B3LYP-D4/C-PCM gives the TaO(OH)2-OTaO(OH)2 cluster model of Ta2O5 at the first transition state of tantalum–oxygen bond scission by HF2⁻ in water (4 further explicit waters, etchant at 1 mol/L, a path on which the metal first binds the new group; at this point: Ta-F forms) a length of the Ta–O bond to the leaving group of 1.968 Å, an unsigned wavenumber of the imaginary mode of 69 cm⁻¹, an incipient Ta–F bond length of 3.202 Å and an angle between the forming bond and the leaving-group bond of 88 °.
ωB97X-D3(BJ) predicts that the product complex (PC) for TaH3(CH3O)2 + H2 → TaH4(CH3O) + CH3OH (protolysis, gas phase) (singlet) has a d(Ta–O) for the bond broken by the reaction of 2.24 Å, a Mayer bond order for the tantalum–oxygen bond that undergoes cleavage in the reaction of 0.36, a length of the H-H bond cleaved in the reaction of 2.21 Å, a Mayer bond index of the scissile H–H bond of 0.00, a Ta-H bond distance (bond that forms during the reaction) of 1.82 Å and a Mayer bond index of the Ta-H bond that the reaction creates of 0.94.
B3LYP-D4/C-PCM predicts that the second intermediate in the aqueous cleavage of the Ta-O bond of TaO(OH)2-OTaO(OH)2 (a cluster model of Ta2O5) by oxalic acid (3 further explicit waters, etchant at 1 mol/L, a path on which the metal first binds the new group; at this point: with the bond whole and a new group other than water on the metal) has a length of the Ta–O bond to the leaving group of 1.889 Å.
ωB97X-D3(BJ) predicts that an intermediate in the gas-phase ligand metathesis Ta(CH3O)5 + SiH2Cl2 → Ta(CH3O)4Cl + SiH2ClOCH3 (singlet, with both the old and the new bonds) has a d(Ta–O) for the bond broken by the reaction of 2.14 Å, a Mayer bond order for the tantalum–oxygen bond that undergoes cleavage in the reaction of 0.47, a d(Si–Cl) for the bond broken by the reaction of 2.18 Å, a Mayer bond order for the silicon–chlorine bond that undergoes cleavage in the reaction of 0.84, a Ta-Cl bond distance (bond that forms during the reaction) of 2.65 Å and a Mayer bond index of the Ta-Cl bond that the reaction creates of 0.38.